1. substitutional O at the Ni site 0.5 Å below the Ni/Si-terminated NiSi(111) surface, cell edges b₀ < a₀ < c₀, O sits off the site in the optimized structure: RPBE on rescaled rev-vdW-DF2 geometries (remark: the same calculation in rev-vdW-DF2 missed its lab check on pure metals; reference state: a whole plane shifted sideways, so it may depend on the slab's size) segregation energy relative to the equivalent site 4.0 Å below the surface (negative if this site is favored) -1.92 eV